Calculated properties

1. H-passivated Si(111) (one H per top-layer Si), recoil ejection of H from the surface, H recoil at polar 25° from the outward normal, random open azimuth, H outermost with 1 H-Si bond to the surface, 1.15 nm² slab cell, 0 K: r2SCAN H–Si bond length to the surface before the recoil 1.50 Å, atoms-in-molecules (AIM) charge on the kicked H before the impulse -0.61 e